MS-PBEl gives a PtTi2(100) slab [I4/mmm] (6.3 Å thick film) (remark: doubtful: it includes the strain energy of another functional's geometry) a surface energy per unit area of 2.27 J/m2.
GGA-PBEsol predicts that a MoN2Ta(11-20) slab [P-3m1] (8.6 Å thick film) has a surface energy per unit area of 2.71 J/m2.
PET-MAD-S 1.6 (machine-learned potential) predicts that the (010) surface of CaMgCu [P21/c] (8.5 Å film) has a surface energy per unit area of 0.77 J/m2.
SOGGA predicts that a Si2Ta2Zr(100) slab [P4/mbm] (10.3 Å thick film) (remark: doubtful: it includes the strain energy of another functional's geometry) has a surface energy per unit area of 2.91 J/m2.